compound & space group & method & result & observed \\
\hline
CdOHF & #19 & HSE06 & calculated VBM–CBM gap 3.82 eV & - \\
Sr$_2$BaAs$_2$(01$\bar{1}$2) & #164 & r2SCAN & E$_{surf}$ 0.52 J/m^2 & - \\
V$_5$Ge$_3$ & #193 & r2SCAN & calculated VBM–CBM gap 0.00 eV & V5Ge3 (I4/mcm): band gap = 0 eV (metallic, no gap) \\
Mg$_7$Ge$_9$O$_{24}$ & #1 & r2SCAN & calculated VBM–CBM gap 2.69 eV & - \\
Cd$_{14}$GeSe$_{16}$ & #121 & r²SCAN+rVV10 & net magnetic moment μ 0.00 μB per atom & - \\
Mn2Ti3SnO12 & P21 & r²SCAN+U & E$_f$ -2.56 eV atom⁻¹ & - \\
Cu$_6$BiO$_8$ & #225 & r2SCAN & rigidity modulus 43 GPa; Young modulus 116 GPa & - \\
W$_8$OsZn$_7$O$_{32}$ & #3 & r²SCAN+U & E$_f$ -2.00 eV atom⁻¹ & - \\
Rh6Au2Zn6Te & P-4m2 & r2SCAN & E$_f$ -0.30 eV atom⁻¹ & - \\
Ti3Nb3Pb2B & P-62m & PBEsol & ρ 8.89 g/cm3; ΔE vs. competing phases 67 meV/atom; DOS at the Fermi level 1.01 per eV per atom & - \\
NiBF$_5$ & #62 & r²SCAN+U+rVV10 & V/N 12.1 Å3/atom & - \\
Nb$_2$Ca$_4$O$_9$ & #14 & r2SCAN & separation between the STH level and the top of the valence band 2.44 eV; E$_{ST}$(h⁺) 1.05 eV & - \\